{"formula": "Bi8PdRh3", "sg": "C2/m, #12", "xc": "DFT (PBEsol)", "enthalpy of formation [eV atom⁻¹]": -0.2}
{"formula": "V2Fe3Al", "sg": "P4/mmm, #123", "xc": "AM05", "remark": "doubtful: it includes the strain energy of another functional's geometry", "enthalpy of formation [eV atom⁻¹]": -0.3}